{"compound": "Mg2SiO4", "space_group": "#164", "experiment": "Mg2SiO4 (forsterite, Pnma): band gap = 8.7 eV (300 K, normal-incidence specular reflectance)", "method": "HSE06", "calculated largest E_g near the Fermi energy [eV]": 6.701, "calculated highest occupied to lowest unoccupied eigenvalue gap [eV]": 6.701}
{"compound": "CsIF6", "space_group": "R-3", "system": "Cl substituting for F, 1 in 18", "method": "HSE06", "calculated largest E_g near the Fermi energy [eV]": 5.148, "calculated highest occupied to lowest unoccupied eigenvalue gap [eV]": 5.148}